DFT results

According to r2SCAN, a B-for-O substitution (B_O) in zircon (ZrSiO4) has a distance from the B atom to its nearest neighbour, O (charge 0) of 1.58 Å, a displacement of the B atom from the lattice site (charge 0) of 0.78 Å, a distance from the B atom to its nearest neighbour, Si (charge -2) of 1.80 Å, a displacement of the B atom from the lattice site (charge -2) of 0.13 Å, a distance from the B atom to its nearest neighbour, Si (charge -3) of 1.77 Å and a displacement of the B atom from the lattice site (charge -3) of 0.16 Å.

At the r2SCAN level, a B-for-Ta substitution (B_Ta) in ferroelectric SrBi2Ta2O9 (remark: this charge state isn't settled) shows a distance from the B atom to its nearest neighbour, O (charge -2) of 1.36 Å and a displacement of the B atom from the lattice site (charge -2) of 1.24 Å.